First-principles data

| Formula | Symmetry | Case | Method | Largest displacement of a host atom [angstrom] |
|---|---|---|---|---|
| orthorhombic Ti$_{4}$N | Cmmm, orthorhombic | neutral N self-interstitial, simulation box of 30 atoms | r2SCAN | 0.058 |
| rhombohedral ZnYAsO | R$\bar{3}$m, rhombohedral | neutral O self-interstitial, simulation box of 32 atoms | r2SCAN | 0.705 |
| tetragonal AgPdRb$_{2}$F$_{6}$ | I4/mmm, tetragonal | neutral Ag self-interstitial, simulation box of 30 atoms | PBEsol | 1.225 |
| hexagonal AuHf$_{4}$C$_{2}$S | P$\bar{6}$m2, hexagonal | neutral Kr interstitial, simulation box of 32 atoms | PBEsol | 1.809 |